Computed values

When N on O's site in a stack of amorphous HfO2 between TiN(001) electrodes with 5.2 more O per nm² (4.7 Å from the electrode's outer plane at interface 1, in the amorphous HfO2, at a site bonded to 3 Hf, 8.6×10¹³ per cm²) is calculated with r2SCAN (remark: one site in one model; includes a wider rearrangement of the stack; not checked against measurements), the defect formation energy for electrons exchanged with the electrode Fermi level, with respect to N2 and O2 molecules is 4.14 eV.
We ran r2SCAN on N on the O site of o-Hf0.5Zr0.5O2 sandwiched between TiN(111) electrodes having 5.6 more O per nm² (in o-Hf0.5Zr0.5O2, 4.0 Å from the electrode surface plane at interface 1, 2 Hf + 1 Zr site coordination, areal density 6.3×10¹³ cm⁻²) (remark: one site in one model; not checked against measurements) and found that its defect formation energy for electrons exchanged with the electrode Fermi level, with respect to N2 and O2 molecules is 2.54 eV.